DFT results

## Al3GaS6 (P1)
HSE06 results
remark: doubtful: it includes the strain energy of another functional's geometry
energy of mixing from Ga2S3 and Al2S3 in the Cc structure: 1.432 meV/atom